r²SCAN run on FrO₄Rb (C2/m) finished: atomic volume = 21.5 Å³/atom